According to G0W0@ωB97X-D3(BJ)//ωB97X-D3(BJ), gaseous MoO(Me-amd)2 (name: bis(N,N'-dimethylacetamidinato)oxomolybdenum) (remark: not checked against measurements) has an electron binding energy of occupied level 7, numbered downward from the highest with degenerate levels taken together of 11.3 eV, an electron binding energy of occupied level 8, numbered downward from the highest with degenerate levels taken together of 11.6 eV, an electron binding energy of occupied level 9, numbered downward from the highest with degenerate levels taken together of 11.7 eV, an electron binding energy of occupied level 10, numbered downward from the highest with degenerate levels taken together of 12.1 eV, an electron binding energy of occupied level 11, numbered downward from the highest with degenerate levels taken together of 12.3 eV and an electron binding energy of occupied level 12, numbered downward from the highest with degenerate levels taken together of 13.6 eV.

At the HSE06 ΔSCF level, an O atom (bonded to 3 Al at 1.75 to 1.87 Å; 3.7 Å from the defect's centre; 1.7 Å into the amorphous Al2O3 from the interface) at an O vacancy (charge 0; 3.0 Å into the amorphous Al2O3 from the interface) in a stack of bilayer of a-ZrO<sub>2</sub> on top of a-Al<sub>2</sub>O<sub>3</sub> (remark: atoms' shifts narrowly missed their lab check; one small model of the interface; includes this model's interface dipole) shows an O 1s binding energy shift relative to the average inside the defect-free amorphous ZrO<sub>2</sub> of 1.12 eV.

At the rev-vdW-DF2 level, the NH<sub>2</sub>NH adsorbate on the Rh(111) slab with a pre-existing adlayer of 1.9 Cp rings/nm² (cell cross-section 1.57 nm^2) (remark: this method missed its lab check on clean surfaces) shows a ΔE<sub>form</sub> (ref. NH<sub>3</sub>(g) and H<sub>2</sub>(g)) of 0.78 eV.

According to r²SCAN molecular dynamics, one impact of a neutral 50 eV Ar atom on α-quartz SiO<sub>2</sub>(0001) (9.7 geminal silanols per nm²) with 6.3 OH per nm² replaced by F (normal incidence, impact parameter 0.42 Å to a topmost F and 1.70 Å to H at 0.1 Å below the top, T = 0 K) (remark: one trajectory, not a mean) has a largest depth attained by Ar along the inward normal from the uppermost host atom (negative above it) of 1.09 angstrom, a projectile–F distance of closest approach of 1.37 angstrom, a projectile–H distance of closest approach of 1.78 angstrom, a projectile–O distance of closest approach of 1.97 angstrom and a projectile–Si distance of closest approach of 2.35 angstrom.

According to RPBE//rev-vdW-DF2, the reaction Ni(Me-amd)2(g) → Ni(s) + 2 C2H4(g) + 4 HCN(g) + 3 H2(g) (Me-amd: N,N'-dimethylacetamidinate) (remark: this method missed its lab check, putting depositions too far uphill) has an electronic reaction energy ΔE<sub>r</sub> of 5.56 eV, a reaction Gibbs energy at 200 °C with all gaseous species at partial pressures of 1 bar of -1.02 eV, a reaction Gibbs energy at 300 °C with all gaseous species at partial pressures of 1 bar of -2.16 eV and a reaction Gibbs energy at 400 °C with all gaseous species at partial pressures of 1 bar of -3.30 eV.

According to TASK, an O vacancy near the interface of the (001) face of monoclinic ZrO<sub>2</sub> on amorphous SiO<sub>2</sub> (interface 2, 0.8 Å deep in monoclinic ZrO<sub>2</sub>, 2 bonds to Zr) (remark: one site in one model; the same calculation in HSE06 missed its lab check) has a disproportionation energy U_eff for 2 D^q → D^(q+1) + D^(q−1), q = +1 of 0.54 eV, a disproportionation energy U_eff for 2 D^q → D^(q+1) + D^(q−1), q = 0 of 0.72 eV and a disproportionation energy U_eff for 2 D^q → D^(q+1) + D^(q−1), q = -1 of 0.56 eV.

According to PBEsol with a finer k-mesh on r²SCAN+rVV10 geometries, a short-circuited metal-insulator-metal stack (metal: Pt(111), insulator: wurtzite Al<sub>0.67</sub>Sc<sub>0.33</sub>N(0001)) (8 cation planes thick, ordered alloy with zigzag chains of the rarer cation, fcc Pt strained to fit the film, abrupt single-domain model, polarized from bottom to top, with one added N atom in the top electrode, one per 55 Å², neutral cell) (remark: not checked against measurements) has an incorporation energy of the added N relative to N<sub>2</sub> at 0 K, uncorrected of 0.69 eV.

At the r²SCAN on r²SCAN+rVV10 geometries level, one H2 molecule in glassy Ta<sub>3</sub>N<sub>5</sub> (min.-energy site, 1 cell, d(center–nearest atom) = 2.58 Å in pristine glass, min. contact d(H···N) = 2.45 Å) (remark: not checked against measurements; a learned potential made the glass; for the intact gas, which may also react with the glass) shows a ΔE<sub>sol</sub> (free gas → dissolved state, negative if exothermic) of 0.27 eV.